PBE gives ZrSnSi4C2Ge4 [Pmm2] (2 + 2 superlattice) (remark: doubtful) an electronic DOS in a window of about ±0.4 eV centered on the Fermi energy of 0.365 states/eV per atom.
LDA gives FeCoPt4Ni2 [Pmmm] (1 + 1 superlattice) an electronic DOS in a window of about ±0.4 eV centered on the Fermi energy of 1.273 states/eV per atom, a spin polarisation near the Fermi level of -19.79 % and a maximum local spin moment of 2.816 μB.
LDA predicts that WGeSi [Cmcm] has an electronic DOS in a window of about ±0.4 eV centered on the Fermi energy of 0.192 states/eV per atom.
PBE predicts that W2HfTiO8 [Pmmm] (1 + 1 superlattice) has an electronic DOS in a window of about ±0.4 eV centered on the Fermi energy of 0.609 states/eV per atom.
PBEsol gives Fe2PdPtNi4 [Pm] (2 + 2 superlattice) an electronic DOS in a window of about ±0.4 eV centered on the Fermi energy of 0.953 states/eV per atom, a spin polarisation near the Fermi level of -56.24 % and a maximum local spin moment of 3.016 μB.
PBE gives SrPtAs [P63/mmc] an electronic DOS in a window of about ±0.4 eV centered on the Fermi energy of 0.537 states/eV per atom.
PBE+D3 gives CaLa [P4/mmm] (3 + 3 superlattice) an electronic DOS in a window of about ±0.4 eV centered on the Fermi energy of 1.409 states/eV per atom.
RPBE predicts that InBSb2 [P-4m2] has an electronic DOS in a window of about ±0.4 eV centered on the Fermi energy of 0.154 states/eV per atom.
WC gives TaNbSb4 [P2/c] (2 + 2 superlattice) an electronic DOS in a window of about ±0.4 eV centered on the Fermi energy of 0.221 states/eV per atom.
PBE predicts that Au2AgIn [Pmm2] has an electronic DOS in a window of about ±0.4 eV centered on the Fermi energy of 0.260 states/eV per atom.
PBEsol gives AgPt [Pmmn] (2 + 2 superlattice) (remark: doubtful) an electronic DOS in a window of about ±0.4 eV centered on the Fermi energy of 0.704 states/eV per atom.
LDA gives TaWCN [P3m1] (3 + 3 superlattice) an electronic DOS in a window of about ±0.4 eV centered on the Fermi energy of 0.407 states/eV per atom.
TPSS predicts that Zr2CN [P-3m1] (1 + 1 superlattice) has an electronic DOS in a window of about ±0.4 eV centered on the Fermi energy of 0.339 states/eV per atom.
r2SCAN predicts that NiWNb2Mo4 [P4/mmm] (1 + 1 superlattice) has an electronic DOS in a window of about ±0.4 eV centered on the Fermi energy of 0.931 states/eV per atom.
PBEsol gives Si6GeCSn4 [P-4m2] (1 + 1 superlattice) an electronic DOS in a window of about ±0.4 eV centered on the Fermi energy of 0.218 states/eV per atom.
LDA predicts that CoNiSi4 [P4/nmm] (2 + 2 superlattice) has an electronic DOS in a window of about ±0.4 eV centered on the Fermi energy of 0.205 states/eV per atom.
rVV10 gives ordered Hf0.5Zr0.5VSiGe [Pmm2] (1 + 1 superlattice) an electronic DOS in a window of about ±0.4 eV centered on the Fermi energy of 0.788 states/eV per atom.
PW91 predicts that ordered TaSi0.5Ge0.5 [Pmm2] has an electronic DOS in a window of about ±0.4 eV centered on the Fermi energy of 0.403 states/eV per atom.
MS2 predicts that KLaRu2O6 [P4/mmm] has an electronic DOS in a window of about ±0.4 eV centered on the Fermi energy of 0.455 states/eV per atom and a spin polarisation near the Fermi level of 4.52 %.
PBE gives ScRu3C [Pm-3m] (remark: doubtful) an electronic DOS in a window of about ±0.4 eV centered on the Fermi energy of 0.693 states/eV per atom.
PBEsol predicts that V4C2AsP [P-3m1] (2 + 2 superlattice) has an electronic DOS in a window of about ±0.4 eV centered on the Fermi energy of 0.524 states/eV per atom.
PW91 predicts that TaNbC2 [P-6m2] has an electronic DOS in a window of about ±0.4 eV centered on the Fermi energy of 0.417 states/eV per atom.
PBE+D2 gives ordered PdNiSe0.5S0.5Te [P3m1] (1 + 1 superlattice) an electronic DOS in a window of about ±0.4 eV centered on the Fermi energy of 0.614 states/eV per atom.
PBE gives YAuZn [I4mm] (remark: doubtful) an electronic DOS in a window of about ±0.4 eV centered on the Fermi energy of 0.470 states/eV per atom.
AM05 predicts that AgAuPdSn [Pmn2_1] has an electronic DOS in a window of about ±0.4 eV centered on the Fermi energy of 0.371 states/eV per atom.
LDA gives NbMoSe4 [P-6m2] an electronic DOS in a window of about ±0.4 eV centered on the Fermi energy of 0.394 states/eV per atom.
r2SCAN predicts that ordered TaNbCTe0.5S0.5 [Pmm2] (1 + 1 superlattice) has an electronic DOS in a window of about ±0.4 eV centered on the Fermi energy of 0.343 states/eV per atom.
r2SCAN predicts that HfZrCN [P3m1] has an electronic DOS in a window of about ±0.4 eV centered on the Fermi energy of 0.288 states/eV per atom.
LDA gives InAlNSb [P3m1] an electronic DOS in a window of about ±0.4 eV centered on the Fermi energy of 0.240 states/eV per atom.
PBE predicts that CoPtNi2 [P2/m] has an electronic DOS in a window of about ±0.4 eV centered on the Fermi energy of 1.283 states/eV per atom, a spin polarisation near the Fermi level of -64.40 % and a maximum local spin moment of 1.816 μB.
BLYP gives MnFeCo2Pt2Ni2 [Pmmm] (1 + 1 superlattice) an electronic DOS in a window of about ±0.4 eV centered on the Fermi energy of 0.974 states/eV per atom, a spin polarisation near the Fermi level of -40.34 % and a maximum local spin moment of 3.448 μB.
PBE predicts that Mg2AuAgCd2 [P-6m2] has an electronic DOS in a window of about ±0.4 eV centered on the Fermi energy of 0.277 states/eV per atom.